First-principles data

Q: What does HSE give for MgAl2GeN4 in I-42m (+1.5% biaxial strain in the (100) plane)?
A: The calculated direct band gap is 4.519 eV.

Task: estimate the LDA result for ordered Sr0.5Ca0.5Bi2O4 in Cm, #8.
Answer: calculated direct band gap 2.668 eV